Computed values

amorphous HfO2 with 6.7 OH per nm², reaction O-H* + HfCl4 → O-HfCl3* + HCl at a full inhibitor layer of 1-hexyne (bound by BuCCH + OH* → C6H9* + H2O; 5.0 per nm²), less one molecule per cell,, 1.19 nm² cell, gas at 10 Pa by transition-state theory on optB88-vdW//r²SCAN+rVV10 (remark: not checked against measurements; from a constrained structure, not a true saddle; one patch of a glass that a learned potential made; the true top may be higher; with estimated vibrations) => Arrhenius activation energy of the reaction from the adsorbed state at 250 °C 0.40 eV, log10 of the surface reaction rate constant relative to the adsorbed state, k in s⁻¹, T = 250 °C 7.5, base-10 logarithm of the reactive sticking coefficient, 250 °C -2.5
clean (100)-oriented TiN surface, reaction Ru(EtCp)(NC4H4) → C11H12NRu* + H* (by C-H scission, on the surface's metal atoms; Ru(EtCp)(NC4H4) = (ethylcyclopentadienyl)(pyrrolyl)ruthenium) at a full inhibitor layer of acetic acid (bound by AcOH → C2H3O2* + ½ H2; 5.6 per nm²), less one molecule per cell,, at a gas pressure of 10 Pa, in a 1.78 nm² simulation cell by transition-state theory on optB88-vdW//r²SCAN+rVV10 (remark: not checked against measurements; from a constrained structure, not a true saddle; its electronic state is in doubt; with estimated vibrations) => Arrhenius activation energy of the reaction from the adsorbed state at 250 °C 1.67 eV, log10 of the surface reaction rate constant relative to the adsorbed state, k in s⁻¹, T = 250 °C -3.0
OH-terminated amorphous SiO2 (4.1 OH nm⁻²), reaction [C7H17NO2Si]H* + Ru(EtCp)2 → [C7H17NO2Si]Ru(EtCp)* + EtCpH (Ru(EtCp)2 = bis(ethylcyclopentadienyl)ruthenium) at a full inhibitor layer of (3-aminopropyl)triethoxysilane (bound by APTES + H* → SiC7H18NO2* + C2H6O; 1.4 per nm²), at a gas pressure of 10 Pa, in a 1.45 nm² simulation cell by transition-state theory on optB88-vdW//r²SCAN+rVV10 (remark: not checked against measurements; an unconfirmed saddle; one patch of a glass that a learned potential made; the slab has a lower form; with estimated vibrations) => Arrhenius activation energy of the reaction from the adsorbed state at 250 °C 2.40 eV, log10(k_−1/s⁻¹) for the reverse step at 250 °C 9.9, base-10 logarithm of the reactive sticking coefficient, 250 °C -20.9
clean Ru(0001), reaction Hf(MeCp)2Me2 → C14H19Hf* + H* (by C-H scission; Hf(MeCp)2Me2 = dimethylbis(methylcyclopentadienyl)hafnium) at a full inhibitor layer of butanethiol (bound by BuSH → C4H9S* + ½ H2; 5.7 per nm²), less one molecule per cell,, at a gas pressure of 10 Pa, in a 1.57 nm² simulation cell by transition-state theory on r²SCAN+rVV10 (remark: not checked against measurements; with estimated vibrations) => Arrhenius activation energy of the reaction from the adsorbed state at 250 °C 1.61 eV, log10(ν / s⁻¹) of the reaction out of the adsorbed state at 250 °C 11.2, log10 of the surface reaction rate constant relative to the adsorbed state, k in s⁻¹, T = 250 °C -4.3, log10(k_−1/s⁻¹) for the reverse step at 250 °C 4.9, base-10 logarithm of the reactive sticking coefficient, 250 °C -17.0
clean Cu(111), reaction Ru(PhEt)(Et-chd) → Ru(PhEt)* + Et-chd* (Ru(PhEt)(Et-chd) = (1-ethyl-1,4-cyclohexadiene)(ethylbenzene)ruthenium) at a full inhibitor layer of 3-hexyne (bound by hexyne → C6H9* + ½ H2; 2.7 per nm²), at a gas pressure of 10 Pa, in a 1.48 nm² simulation cell by transition-state theory on rev-vdW-DF2//r²SCAN+rVV10 (remark: not checked against measurements; a surface atom is drawn up, over an unknown barrier; from a constrained structure, not a true saddle; with estimated vibrations) => Arrhenius activation energy of the reaction from the adsorbed state at 250 °C 3.70 eV, log10 of the surface reaction rate constant relative to the adsorbed state, k in s⁻¹, T = 250 °C -19.8, base-10 logarithm of the reactive sticking coefficient, 250 °C -34.1
clean W(110), reaction [C6H6N]* + WF6 → F* + [C6H6N]WF5* at a full inhibitor layer of aniline (bound by aniline → C6H6N* + ½ H2; 2.7 per nm²), at a gas pressure of 10 Pa, in a 1.48 nm² simulation cell by transition-state theory on r²SCAN+rVV10 (remark: not checked against measurements; from a constrained structure, not a true saddle; the adsorbed precursor is ionized, so this holds only at about one per cell; with estimated vibrations) => Arrhenius activation energy of the reaction from the adsorbed state at 400 °C 1.25 eV, log10(ν / s⁻¹) of the reaction out of the adsorbed state at 400 °C 12.2, log10 of the surface reaction rate constant relative to the adsorbed state, k in s⁻¹, T = 400 °C 2.9, log10(forward TOF / s⁻¹) at 400 °C, without the back reaction -0.7